Simulation summary

Calculations on Na₂Mg(SO₃)₂·2H₂O (P1̄) with r2SCAN+rVV10 yield an electron effective mass m* of 1.20 mₑ.
With DFT (r2SCAN), we obtain for AlMgRbS₃ (Cmcm) an electron effective mass m* of 0.48 mₑ.
With r2SCAN+U+rVV10, we obtain for CsFeSbCl6 (C2) an electron effective mass m* of 24.00 mₑ.
With r2SCAN+rVV10, we obtain for Bi5CuS8 (F-43m) an electron effective mass m* of 0.32 mₑ.
With r2SCAN+rVV10, we obtain for PuTl₄Cl₇ (C2/m) an electron effective mass m* of 18.00 mₑ.
Calculations on SrAlSbO5 (C2/c) with DFT (r2SCAN) yield an electron effective mass m* of 0.44 mₑ.
Calculations on WTl₂F₆ (P2₁/c) with r2SCAN+U yield an electron effective mass m* of 42.00 mₑ.
Calculations on strontium diiodide (SrI₂) (Pbca) with r2SCAN+rVV10 yield an electron effective mass m* of 1.40 mₑ.
With r2SCAN+U, we obtain for FeCu₃BiY₂Sr₃O₁₂ (Amm2) an electron effective mass m* of 1.10 mₑ.
Calculations on CaAg(SeO3)2 (C2/c) with DFT (r2SCAN) yield an electron effective mass m* of 12.00 mₑ.
With DFT (r2SCAN), we obtain for BiGaHfO5 (C2/c) an electron effective mass m* of 1.10 mₑ.
With r2SCAN+U, we obtain for Mn₃Ag₄O₈ (R32) an electron effective mass m* of 1.10 mₑ.
Calculations on AlAgSiTe₄ (I4̄) with r2SCAN+rVV10 yield an electron effective mass m* of 0.48 mₑ.
Calculations on CoAgS₂ (R3̄m) with DFT (r2SCAN) yield an electron effective mass m* of 0.45 mₑ.
With DFT (r2SCAN), we obtain for LiTaSiO5 (P21/c) an electron effective mass m* of 1.40 mₑ.
Calculations on SbTeAt (C2/m) with r2SCAN+rVV10 yield an electron effective mass m* of 0.23 mₑ.
With DFT (r2SCAN), we obtain for beta-lithium aluminum hexafluoride an electron effective mass m* of 0.70 mₑ.
With r2SCAN+rVV10, we obtain for SnNa₂GeCl₆ (R3) an electron effective mass m* of 1.20 mₑ.
With r2SCAN+rVV10, we obtain for Tl₄LiNa₃Br₈ (R3̄m) an electron effective mass m* of 0.52 mₑ.
With DFT (r2SCAN), we obtain for BiNi₂Sc₂Sb (Pm) an electron effective mass m* of 0.75 mₑ.
Calculations on HgMgS₂ (Pmc2₁) with DFT (r2SCAN) yield an electron effective mass m* of 0.21 mₑ.
Calculations on Cu₃Cs₃As₂ (R3̄m) with r2SCAN+rVV10 yield an electron effective mass m* of 0.63 mₑ.
With DFT (r2SCAN), we obtain for PtMgLa₂O₆ (P2₁/c) an electron effective mass m* of 1.90 mₑ.
Calculations on Cs3KAg2H6 (P-3m1) with r2SCAN+rVV10 yield an electron effective mass m* of 2.00 mₑ.
With DFT (r2SCAN), we obtain for VLi₄Te₃O₁₂ (P2) an electron effective mass m* of 12.00 mₑ.
With r2SCAN+rVV10, we obtain for C13H14N2O4 (P21) an electron effective mass m* of 8.90 mₑ.
Calculations on CsNaPb2Cl6 (R3) with r2SCAN+rVV10 yield an electron effective mass m* of 0.94 mₑ.
Calculations on Hf₂N₂Se (P3̄m1) with DFT (r2SCAN) yield an electron effective mass m* of 0.43 mₑ.
With r2SCAN+U, we obtain for Pb2Mn2CrO9 (P-1) an electron effective mass m* of 3.20 mₑ.
Calculations on CuInW2O8 (C2/c) with DFT (r2SCAN) yield an electron effective mass m* of 1.90 mₑ.
With DFT (r2SCAN), we obtain for BiCa₂SbO₆ (R3̄) an electron effective mass m* of 0.62 mₑ.
With r2SCAN+rVV10, we obtain for HgCdTe2 (P-4m2) an electron effective mass m* of 0.04 mₑ.